First-principles data

With PBEsol, we obtain for the (1 1 0) facet of In₃Ag₈ (C2/m) (d_slab = 7.4 Å) a surface formation energy of 0.9 J/m2.
With LDA, we obtain for CoNiCu2 (R-3m) a N(E) within ~0.2 eV of EF of 1.022 states/eV per atom, a mean magnitude of the group velocity on the Fermi surface of 2.922 10⁵ m/s, a DOS spin polarization near EF of -54.05 % and a highest spin moment of any atom of 1.456 Bohr magnetons.
With r²SCAN, we obtain for Ga₃ZnLa (P1̄) a N(E) within ~0.4 eV of EF of 0.298 states/eV per atom.
Calculations on the (1 0 1) facet of SnCoTi₄ (P4/mcc) (d_slab = 8.0 Å) with HSE06 yield a N(E) within ~0.2 eV of EF of 0.540 states/eV per atom.